First-principles data

| Compound | Symmetry | System | Theory | Remark | Substitutional energy [eV] |
|---|---|---|---|---|---|
| TiWPt2Si4 | P4/mmm | Ta_Ti, substitution level 1/4 | vdW-DF3-opt1 | - | 0.81 |
| HfCoSi | Pnma | Sc_Hf, substitution level 1/8 | PBEsol | - | 0.12 |
| silver gallium telluride | P-4m2 | Pb_Ag, substitution level 1/8 | HSE06 | - | 1.23 |
| Ti5Ge2Bi | Fmmm | Zn_Ge, substitution level 1/8 | r2SCAN | - | 1.63 |
| BeZn4Se3Te2 | Imm2 | Ga_Zn (site 2 of 4), substitution level 1/12 | MS1 | doubtful: it includes the strain energy of another functional's geometry | 1.36 |
| Cu2SiSe3 | Cmc21 | Ga_Si, substitution level 1/6 | HSE06 | doubtful: it includes the strain energy of another functional's geometry | -0.08 |
| TaRu6Al5 | C2/m | Ni_Ru (next to 7 Al, 6 Ru and 1 Ta), substitution level 1/18 | LDA | doubtful: it includes the strain energy of another functional's geometry | -0.22 |
| Sc4C3 | I-43d | Sb_C, substitution level 1/12 | MACE-MPA-0 (machine-learned potential) | - | 1.38 |
| Au3Ag12Cu | P4/mmm | Pd_Ag (site 1 of 5), substitution level 1/24 | r2SCAN+SOC | doubtful: it includes the strain energy of another functional's geometry | -0.32 |
| arsenopyrite-type iridium pernitride | - | Pt_Ir, substitution level 1/12 | HSE06 | doubtful: it includes the strain energy of another functional's geometry | 1.14 |
| TiTaMoRu | F-43m | W_Mo, substitution level 1/8 | HSE06 | - | 0.50 |
| NiCuAl2 | Fm-3m | Au_Cu, substitution level 1/8 | SG4 | - | 0.17 |
| B11 TiAu | P4/nmm | Pb_Au, substitution level 1/16 | r2SCAN | - | 1.27 |
| Pd5CuIn2 | Pbam | Pt_Cu, substitution level 1/4 | PET-OMat-S (machine-learned potential) | - | 0.01 |
| hexagonal yttrium disilicide | - | Ca_Y, substitution level 1/8 | SevenNet-0 (machine-learned potential) | - | 0.60 |
| ordered GaAs0.6Sb0.4 | Cm | Te_Sb, substitution level 1/6 | PET-MAD-S 1.6 (machine-learned potential) | - | -0.14 |
| Bi2Te3-type diindium tritelluride | - | Sn_In, substitution level 1/14 | LDA | doubtful: it includes the strain energy of another functional's geometry | 0.22 |
| Ac2VAlO6 | Fm-3m | Cd_Al, substitution level 1/4 | r2SCAN+rVV10 | doubtful: it includes the strain energy of another functional's geometry | 6.22 |
| Ir2Si | Pnma | As_Si, substitution level 1/8 | AM05 | doubtful: it includes the strain energy of another functional's geometry | 2.04 |
| L12 TiAl3 | Pm-3m | Sn substituting for Ti, 1 in 8 | MACE-MPA-0 (machine-learned potential) | - | 3.25 |
| TaW3S3Se5 | P1 | Bi_W (next to 1 S and 5 Se), substitution level 1/6 | r2SCAN+D3(BJ) | - | 5.14 |
| YbOs2Si2 | I4/mmm | Ge_Si, substitution level 1/10 | r2SCAN+rVV10 | doubtful: it includes the strain energy of another functional's geometry | 0.65 |
| Ta4Pt5Ge5 | P1 | Bi_Ge (9-fold site), substitution level 1/10 | PBEsol | doubtful: it relaxed to a cell whose proportions differ from the given one's by over 8% | 1.87 |
| ordered TiTa0.5Nb0.5O4 | Cm | Cl_O (site 1 of 8), substitution level 1/32 | r2SCAN | doubtful: two programs disagree under PBEsol | 3.11 |